the gas-phase dissociative ionization e⁻ + Rh(acac)(chd) → Rh(acac) + chd⁺ + 2 e⁻, acac: acetylacetonato, chd: 1,3-cyclohexadiene by PBE0-D3(BJ)//ωB97X-D3(BJ) (remark: not checked against measurements; a ground state's spin is unsure) => thermochemical threshold at 0 K 11.00 eV
bare W(110) slab, reaction HfCp(NMe2)3 → C11H22HfN3* + H* (by C-H scission; HfCp(NMe2)3 = (cyclopentadienyl)tris(dimethylamido)hafnium) at a full inhibitor layer of butylphosphonic acid (bound by BuPO3H2 → PC4H10O3* + ½ H2; 5.4 per nm²), less one molecule per cell,, 1.48 nm² supercell, gas pressure 10 Pa by transition-state theory on optB88-vdW//r2SCAN+rVV10 (remark: not checked against measurements; from a constrained structure, not a true saddle; the reference layer relaxed to a lower form; with estimated vibrations) => lg(k/s⁻¹) for the reaction starting from the adsorbed state, 250 °C -49.6
amorphous In-Ga-Zn oxide (In:Ga:Zn = 2:2:1), O atom (bonded to 2 Ga; to 1 In and 2 Ga without the defect; 3.38 Å from the defect) at interstitial H (charge -1; as a hydroxyl; nearest metals In at 2.6 Å, In at 2.8 Å, In at 2.9 Å, Ga at 3.0 Å and In at 3.1 Å) by DFT (r2SCAN) (remark: such values missed their lab check; a learned potential made the glass; the structure isn't a minimum in HSE06; metals trap two of the electrons, and in HSE06 such forms are almost never as stable as charge +1; includes a lasting rearrangement of the glass) => ¹⁷O C_Q -4.37 MHz, EFG asymmetry parameter η 0.79
otherwise H-covered Si(110), band of the Si-H stretch of SiH3 bonded to Si (one mode per cell) at the reacting site after the step SiH3Cl(g) → SiH3* + Cl* (at two bonded surface atoms (bare Si and bare Si)), 1.3 nm² cell by rev-vdW-DF2 (remark: the product may have lower forms) => harmonic frequency 2177 cm⁻¹
amorphous In-Zn-O with In:Zn = 1:3, In atom (neighbours O at 2.03, 2.09, 2.12, 2.24 and 2.26 Å; nearest metal Zn at 3.01 Å; 3.2 Å from the defect) at interstitial H (charge 0; as H on metal; nearest metals Zn at 1.8 Å, Zn at 2.0 Å, In at 2.3 Å, In at 3.0 Å and Zn at 3.1 Å) by DFT (r2SCAN) (remark: a learned potential made the glass; the structure isn't a minimum in HSE06; this form is never the stable one in HSE06) => s-orbital spin population in the atom's PAW sphere -0.002 electrons, on-site p spin magnetisation within the PAW radius -0.001 electrons, nd↑ − nd↓ in the atom's PAW sphere 0.000 electrons
an isolated pair of neutral Ta and Tl atoms, lowest electronic state found, the interaction energy over the bare nuclei's repulsion by scalar-relativistic r2SCAN (remark: not checked against measurements) => ratio of the interatomic potential to the unscreened nuclear Coulomb repulsion at 1 Å 0.00390, ratio of the interatomic potential to the unscreened nuclear Coulomb repulsion at 1.1 Å 0.00273
Cu(111) (clean), band of the symmetric Cu-N stretch of NH bonded to C and two Cu (one mode per cell) at the reacting site after the step aniline → NHPh* + H* (aniline dissociates at a bond to H), 0.9 nm² surface cell by rev-vdW-DF2 (remark: such values missed their lab check in r2SCAN+rVV10; the product may have lower forms) => harmonic frequency 345 cm⁻¹
non-crystalline In–Ga–Zn oxide with [In]:[Ga]:[Zn] = 1:1:2, In atom (bonded to 5 O; to 6 O without the defect; 2.45 Å from the defect) at an O vacancy (charge 0; the missing O was bonded to 1 In, 1 Ga and 2 Zn; nearest metals Zn at 1.8 Å, Ga at 2.1 Å, In at 2.5 Å, Zn at 2.6 Å and Zn at 2.9 Å) by LAK on r2SCAN geometries (remark: such values missed their lab check, which had only other elements; a learned potential made the glass) => ¹¹⁵In quadrupolar coupling constant C_Q 236 MHz
methylated amorphous SiO2 as a model for SiOCH, with 2.8 Si–CH3 nm⁻² and 1.4 OH nm⁻², reaction O-H* + Ru(PhEt)(Et-chd) → O-Ru(PhEt)(Et-chd·H)* (Ru(PhEt)(Et-chd) = (1-ethyl-1,4-cyclohexadiene)(ethylbenzene)ruthenium) at a full inhibitor layer of (dimethylamino)trimethylsilane (bound by SiMe3(NMe2) + H* → SiC3H9* + C2H7N; 0.7 per nm²), surface cell area 1.45 nm² by ωB97M-V//r2SCAN+rVV10 (remark: not checked against measurements; a spectator ligand has slipped on or left its metal; one patch of a glass that a learned potential made; the slab may have a lower form) => ETS relative to the separated reactants 1.49 eV, ETS(inhibited) − ETS(uninhibited), each at its best site 1.01 eV
cubic La2O3 (space group Ia-3, #206), Li_i by DD-RSH-CAM (remark: a lower state may be missing; this method missed its lab check) => highest stable charge state 1 e, lower limit of the stable charge states 0.00 e
gas-phase dissociative ionization e⁻ + In(NMe2) → In⁺ + NMe2 + 2 e⁻ by ωB97M-V//ωB97X-D3(BJ) (remark: not checked against measurements) => thermochemical threshold at 0 K 8.18 eV
interstitial H in amorphous In-Zn oxide (In:Zn = 1:1), 162-atom sample no. 7 by hybrid DFT (HSE06) (remark: a learned potential made the glass; not checked against measurements; the RPA puts such levels lower in energy) => E_CBM − ε(+1/-1) for the lowest-energy site at each q (hydride only at q = -1) -1.15 eV, trap depth below EC of the (+1/-1) level, with the energetically preferred site taken for each charge -0.95 eV